[HSE06] Ti3RePd2 (P4/mmm): E_form = -0.62 eV per atom
[OFR2] LaNbS4 (P2/c): E_form = -1.58 eV per atom
[PBEsol] ordered LiMg0.5Zn0.5N (R3m): E_form = -0.52 eV per atom
[r2SCAN+rVV10] CaPbTeBr2 (P2/m): E_form = -1.59 eV per atom
[PET-MAD-S 1.6 (machine-learned potential)] CaScTaAu2 (I-4m2): E_form = -0.22 eV per atom
[r2SCAN] ZrAlGe (P-62m): E_form = -0.51 eV per atom
[r2SCAN] ScRh2CuB (P4/mmm): E_form = -0.60 eV per atom
[LDA] silver gallium diselenide (P-4m2) (remark: doubtful: it includes the strain energy of another functional's geometry): E_form = -0.34 eV per atom [experiment: AgGaSe2 (I-42d): formation enthalpy = -239.4 kJ/mol (298 K, EMF)]
[PBEsol] Ti4ZrV3C4 (R3m): E_form = -0.58 eV per atom
[LDA+SOC] LaIrH6 (R-3m) (remark: doubtful: it includes the strain energy of another functional's geometry): E_form = -0.65 eV per atom
[PBEsol] ordered PbS0.5Se0.5 (I-42d): E_form = -0.29 eV per atom
[LAK] Cs4BeBi2 (R-3m) (remark: doubtful: it includes the strain energy of another functional's geometry): E_form = -0.36 eV per atom